Simulation summary

1. In3GaAlSb5 (Cm), +1.5% uniaxial strain along [100]: PBE+D3(BJ) computed E_gap 0.0 eV
2. NbVSe5 (Cm): DFT-r2SCAN computed E_gap 0.0 eV
3. WNb3 (P4/mmm), +1.6% biaxial strain in the (100) plane: DFT-r2SCAN computed E_gap 0.0 eV
4. HfSSe (P21/m), +0.8% uniaxial strain along [001]: PBE+D3(BJ) computed E_gap 0.6 eV
5. Cd4SSeTe2 (Cm): HSE06@PBE computed E_gap 0.8 eV
6. CsCl-type RbI (Pm-3m): B3LYP computed E_gap 4.7 eV [experiment: RbI (rocksalt, Fm-3m): band gap 6.1 eV]
7. NbS2Cl2 (C2/m), -1.6% uniaxial strain along [100]: HSE06@PBE computed E_gap 2.3 eV [experiment: unstrained NbS2Cl2 (C2/m): band gap 1.89 eV (single crystal, 298 K, indirect, optical absorption)]
8. Y2Mn2S7 (Fd-3m), no spin: DFT-PBEsol computed E_gap 0.0 eV
9. Ca5CdO6 (Cm), +1.5% uniaxial strain along [100], other dimensions held: PBE0+D4 computed E_gap 4.5 eV
10. ordered AlAs0.5Sb0.5 (P3m1), on the lattice of Ga2AsSb: DFT-PBE computed E_gap 0.3 eV
11. SnGeSeTe (Pmc21), -2% biaxial strain in the (100) plane: rev-vdW-DF2 computed E_gap 0.2 eV
12. rutile (TiO2), -2.4% biaxial strain in the (100) plane: GLLB-SC computed E_gap 4.0 eV [experiment: unstrained TiO2 (rutile, P42/mnm): band gap 3.0 eV (bulk)]
13. Ba2Hf2O5S (Pmmm): DFT-PBE computed E_gap 2.2 eV
14. HfSiO4 (P2/c), at 8 GPa: DFT-PBEsol computed E_gap 3.9 eV [experiment: HfSiO4 (amorphous) at ambient pressure: band gap 6.0 eV]
15. Si8C7Ge (Pm), +2.4% uniaxial strain along [001], other dimensions held: DFT-PBE computed E_gap 0.0 eV
16. ordered WTe1.5S0.5, isolated sheet: DFT (LDA) computed E_gap 1.3 eV
17. ordered InSe0.5S0.5 (R3m), +0.75% biaxial strain in the (0001) plane: HSE06@PBE (remark: doubtful: the step to a band edge, which was taken from another method's bands, may not hold here) computed E_gap 0.7 eV
18. InBi (C2/m), on the lattice of InSb: DFT (LDA) computed E_gap 0.0 eV
19. Si2C (P3m1), at 6 GPa: DFT-PBE computed E_gap 0.0 eV
20. Y4AsO4Cl (P2/m), +1% uniaxial strain along [010]: PBE0@PBE computed E_gap 2.6 eV
21. Cd4SSe2Te (P3m1): DFT-PBE (remark: doubtful: the gap is so narrow that the bands may be crossed or inverted) computed E_gap 0.0 eV
22. ordered WSe0.5Te1.5 (P3m1), +2.4% biaxial strain in the (0001) plane: GW (G0W0@PBEsol) computed E_gap 0.7 eV
23. NaSb2NbO6 (P4mm), at 1 GPa: optB86b-vdW computed E_gap 0.6 eV
24. IrSb3 (Im-3): DFT-HSE06 computed E_gap 0.6 eV